Formula; System; Theory; Remark; Change in apparent activation energy relative to the clean surface, both measured from the gas phase [eV]
dissociation of adsorbed MoCl5 into adsorbed MoCl4 and Cl on CH3-precovered Mo(110) (7.1 CH3 per nm²); lateral cell area: 1.12 nm²; optB88-vdW//rev-vdW-DF2; "the same calculation in rev-vdW-DF2 missed its lab check on clean surfaces' barriers; the layer rearranges into a higher form than its reference, and a lower one may exist; the clean surface's value is doubtful"; 4.73
hydrogen loss from adsorbed NH3 (NH3* → NH2* + H*) on the Ir(111) slab carrying 1.2 preadsorbed C5H4Me groups per nm²; lateral cell area: 1.61 nm²; r2SCAN+rVV10//rev-vdW-DF2; "the same calculation in rev-vdW-DF2 missed its lab check on clean surfaces' barriers; the clean surface's cell may differ in width"; 0.16
the reaction Ru(Cp)* → Ru(cyclo[CCHCHCHCH])* + H* on Ru(0001) precovered with 3.9 CN per nm²; 1.02 nm² cell; optB88-vdW//rev-vdW-DF2; "the same calculation in rev-vdW-DF2 missed its lab check on clean surfaces' barriers; it binds differently on the clean surface"; -0.31
reaction NbCp(CO)4* → Nb(cyclo[CCHCHCHCH])(CO)4* + H* on Si-terminated NbSi2(10-12) precovered with 15.6 Nb per nm²; lateral cell area: 2.05 nm²; rev-vdW-DF2; "this method missed its lab check on clean surfaces' barriers; the barrier may be too high, as the path starts above the reactants' lowest state; the clean surface was searched harder than the layer; the clean surface's value is doubtful"; -6.20
the reaction RhCl(CO)2* → RhCl(CO)* + CO* on Rh(111) precovered with 6.0 Cl per nm²; 1.01 nm² cell; rev-vdW-DF2; this method missed its lab check on clean surfaces' barriers; 1.46
the reaction SiH3N(CH3)2* → SiH2N(CH3)2* + H* on Si-terminated tetragonal MoSi2(112) precovered with 12.1 O per nm²; 1.24 nm² cell; RPBE//rev-vdW-DF2; "the layer has a lower arrangement that the search missed; the surface itself rearranges; may include a further rebuilding of the surface; it binds differently on the clean surface"; 0.67
dissociation of C2H5* into C2H4* and H* on the Al-terminated θ-CuAl2(001) surface precovered with 10.9 O atoms/nm²; lateral cell area: 1.46 nm²; r2SCAN+rVV10//rev-vdW-DF2; "the same calculation in rev-vdW-DF2 missed its lab check on clean surfaces' barriers; the layer has a lower arrangement that the search missed; the surface itself rearranges; may include a further rebuilding of the surface"; -0.58